Simulation summary

MnFeGe in Pmmn, +1.6% biaxial strain in the (001) plane | DFT-LDA | density of states within about 0.2 eV of the Fermi level 0.719 states/eV per atom | spin polarisation near the Fermi level -22.41 % | largest spin moment on one atom 2.513 μB | magnetocrystalline anisotropy (positive for an easy axis) -0.065 meV/atom | magnetocrystalline anisotropy per volume (positive for an easy axis) -0.851 MJ/m³ | orbital moment of the most magnetic element 0.035 μB
YNiAlGa in Cmc21 | r2SCAN meta-GGA | density of states within about 0.2 eV of the Fermi level 0.378 states/eV per atom | shear modulus (Hill average) 59.56 GPa | Young's modulus (Hill average) 148.6 GPa | Poisson's ratio (Hill average) 0.247 | longitudinal speed of sound in a polycrystal 5.522 km/s | transverse speed of sound in a polycrystal 3.199 km/s
BaPdBi2 in Cmcm | r2SCAN meta-GGA | density of states within about 0.2 eV of the Fermi level 0.331 states/eV per atom
CrB-type scandium monosilicide in Cmcm, no. 63 | mBEEF | density of states within about 0.2 eV of the Fermi level 0.487 states/eV per atom | mean Fermi velocity 4.568 10⁵ m/s
PtPd5As in P4/mmm | HSE06 hybrid DFT | density of states within about 0.2 eV of the Fermi level 0.356 states/eV per atom
NiB4 in R-3m, -0.8% biaxial strain in the (0001) plane | OFR2 | density of states within about 0.2 eV of the Fermi level 0.169 states/eV per atom | energy relative to the unstrained cell 1.252 meV/atom | mean in-plane stress, positive in tension -3.338 GPa
RhV in P4/mmm, no. 123, under uniaxial strain of +2% in the [100] direction | HISS | density of states within about 0.2 eV of the Fermi level 0.758 states/eV per atom | mean Fermi velocity 6.083 10⁵ m/s | energy relative to the unstrained cell 5.613 meV/atom | uniaxial stress, positive in tension 5.979 GPa
NiRh$_{5}$ in Cmmm, no. 65 | DFT (PBEsol) | density of states within about 0.2 eV of the Fermi level 1.683 states/eV per atom | shear modulus (Hill average) 146.6 GPa | Young's modulus (Hill average) 374.8 GPa | Poisson's ratio (Hill average) 0.279 | longitudinal speed of sound in a polycrystal 6.273 km/s | transverse speed of sound in a polycrystal 3.474 km/s